## amorphous SiOCN (hydrogen content 11 at.%, cell composition Si40O40N18C10H14), reaction Si-O + NH3 → Si-NH2 + H-O of one molecule with one Si-O bond, lowest located in a site search for this bond type
r²SCAN on r²SCAN+rVV10 geometries results
remark: barely checked against measurements; the glass is a bond-switching model; probably about 0.2 eV too low, to judge by coupled cluster on molecules
relative TS energy ΔE_TS (w.r.t. the gas-phase reactant and guest-free glass): 0.52 eV

## a-Si3N4 with an areal density of 4.3 per nm² for NH2 and 4.3 per nm² for NH, reaction [C2H3O2]* + MoF6 → F* + [C2H3O2]MoF5 at a full inhibitor layer of acetic acid (bound by AcOH + NH2* → C2H3O2* + NH3; 4.3 per nm²), less one molecule per cell,, 1.16 nm² supercell
rev-vdW-DF2//r²SCAN+rVV10 results
remark: not checked against measurements; a higher saddle may lie on the way; an unconfirmed saddle; its edge-sharing tetrahedra may be unusually reactive; one patch of a glass that a learned potential made; the slab has a lower form
E_TS relative to the separated reactants: 0.72 eV
barrier height measured from the adsorbed state: 1.25 eV

## pristine Mo(110), reaction C4H10O3P* + H2O → BuPO3H2 + OH* at a full inhibitor layer of butylphosphonic acid (bound by BuPO3H2 → PC4H10O3* + ½ H2; 5.9 per nm²), 1.54 nm² supercell
RPBE//r²SCAN+rVV10 results
remark: r2SCAN+rVV10 missed its lab check on layers' densities and losses; a higher saddle may lie on the way
E_TS relative to the separated reactants: 1.40 eV

## clean TiN(100) surface, reaction Mo(NtBu)2(NMe2)2 → Mo(NtBu)2(NMe2)* + NMe2* (Mo(NtBu)2(NMe2)2 = bis(tert-butylimido)bis(dimethylamido)molybdenum) at a full inhibitor layer of bis(dimethylamino)dimethylsilane (bound by SiMe2(NMe2)2 → SiC4H12N* + C2H6N*; 1.1 per nm²), less one molecule per cell,, 1.78 nm² supercell
r²SCAN+rVV10 results
remark: not checked against measurements; an unconfirmed saddle
E_TS relative to the separated reactants: -1.90 eV
barrier height measured from the adsorbed state: 1.70 eV
increase in TS energy caused by the inhibitor, relative to the uninhibited surface, each at its best site: 1.12 eV

## Si-rich hydrogenated amorphous silicon nitride (a-SiN:H, 13 at.% H, Si52N56H16 supercell), reaction Si-Si + HF → Si-F + H-Si of one molecule with one Si-Si bond, reaction at one typical bond 2.33 Å long, with 3 N and 1 Si around the attacked silicon and 2 N and 2 Si around the outgoing one, whose remaining bonds lie 102°, 111° and 134° from the reacting bond
r²SCAN+rVV10 results
remark: barely checked against measurements; the glass is a bond-switching model; other bonds change too; probably about 0.2 eV too low, to judge by coupled cluster on molecules
relative TS energy ΔE_TS (w.r.t. the gas-phase reactant and guest-free glass): 1.26 eV
transition-state energy above the molecule's lowest state beside the bond: 1.75 eV

## pristine Ru(0001), reaction Hf(NEtMe)4 → Hf(NEtMe)3* + NEtMe* (Hf(NEtMe)4 = tetrakis(ethylmethylamido)hafnium) at a full inhibitor layer of acetic acid (bound by AcOH → C2H3O2* + ½ H2; 7.6 per nm²), less one molecule per cell,, 1.57 nm² supercell
optB88-vdW//r²SCAN+rVV10 results
remark: not checked against measurements; from a constrained structure, not a true saddle
E_TS relative to the separated reactants: 2.96 eV
barrier height measured from the adsorbed state: 3.90 eV
increase in TS energy caused by the inhibitor, relative to the uninhibited surface, each at its best site: 5.27 eV

## amorphous Hf2Si2O5N2, reaction Si-N + H2O → Si-OH + H-N of one molecule with one Si-N bond, mean over 3 typical bonds
PBE0-D3(BJ) on r²SCAN+rVV10 geometries results
remark: barely checked against measurements; a learned potential made the glass; probably about 0.2 eV too low, to judge by coupled cluster on molecules; the search is unsure in glasses with a metal; many such bonds gave no path; at some sites the attacked bond doesn't fully break; at some sites a higher saddle may lie on the way
relative TS energy ΔE_TS (w.r.t. the gas-phase reactant and guest-free glass): 1.68 eV

## amorphous HfO2 with 6.7 OH/nm², reaction O-H* + HfCp2Me2 → O-Hf(C5H5)Me2* + CpH (HfCp2Me2 = bis(cyclopentadienyl)dimethylhafnium) at a full inhibitor layer of trimethoxy(propyl)silane (bound by Si(nPr)(OMe)3 + H* → SiC5H13O2* + CH4O; 2.5 per nm²), 1.19 nm² supercell
r²SCAN+rVV10 results
remark: not checked against measurements; from a constrained structure, not a true saddle; one patch of a glass that a learned potential made; other bonds change too
E_TS relative to the separated reactants: 3.16 eV
barrier height measured from the adsorbed state: 3.82 eV
increase in TS energy caused by the inhibitor, relative to the uninhibited surface, each at its best site: 3.19 eV

## pristine Cu(111), reaction Ru(tmm)(CO)3 → Ru(tmm)(CO)2* + CO* (Ru(tmm)(CO)3 = tricarbonyl(trimethylenemethane)ruthenium) at a full inhibitor layer of methanesulfonic acid (bound by MeSO3H → CH3SO3* + ½ H2; 5.4 per nm²), less one molecule per cell,, 1.48 nm² supercell
rev-vdW-DF2//r²SCAN+rVV10 results
remark: not checked against measurements; from a constrained structure, not a true saddle; the inhibitors move aside, over an unknown barrier; the reference layer relaxed to a lower form
E_TS relative to the separated reactants: 1.83 eV
barrier height measured from the adsorbed state: 2.27 eV
increase in TS energy caused by the inhibitor, relative to the uninhibited surface, each at its best site: 1.90 eV

## amorphous SiO2 with 4.1 OH/nm², reaction O-H* + Ru(tmm)(CO)3 → O-Ru(CO)3(tmm·H)* (Ru(tmm)(CO)3 = tricarbonyl(trimethylenemethane)ruthenium) at a full inhibitor layer of trimethoxy(propyl)silane (bound by Si(nPr)(OMe)3 + H* → SiC5H13O2* + CH4O; 2.8 per nm²), 1.45 nm² supercell
r²SCAN+rVV10 results
remark: not checked against measurements; from a constrained structure, not a true saddle; one patch of a glass that a learned potential made; the slab has a lower form; the true top may be higher
E_TS relative to the separated reactants: 1.87 eV
barrier height measured from the adsorbed state: 2.32 eV
increase in TS energy caused by the inhibitor, relative to the uninhibited surface, each at its best site: 1.71 eV

## bare W(110), reaction [C5H14NSi]* + AlCl3 → Cl* + [C5H14NSi]AlCl2* at a full inhibitor layer of (dimethylamino)trimethylsilane (bound by SiMe3(NMe2) → SiC5H14N* + ½ H2; 2.0 per nm²), 1.48 nm² cell
optB88-vdW//r²SCAN+rVV10 results
remark: not checked against measurements; a higher saddle may lie on the way; from a constrained structure, not a true saddle
E_TS relative to the separated reactants: 0.48 eV
barrier height measured from the adsorbed state: 2.02 eV

## hydroxylated m-ZrO2(-111) with 4.5 bridging OH/nm², reaction O-H* + Ru(EtCp)2 → O-Ru(EtCp)* + EtCpH (Ru(EtCp)2 = bis(ethylcyclopentadienyl)ruthenium) at a full inhibitor layer of trimethoxy(propyl)silane (bound by Si(nPr)(OMe)3 + H* → SiC5H13O2* + CH4O; 2.3 per nm²), 1.33 nm² supercell
optB88-vdW//r²SCAN+rVV10 results
remark: not checked against measurements; from a constrained structure, not a true saddle
E_TS relative to the separated reactants: 3.89 eV
barrier height measured from the adsorbed state: 4.71 eV
increase in TS energy caused by the inhibitor, relative to the uninhibited surface, each at its best site: 3.36 eV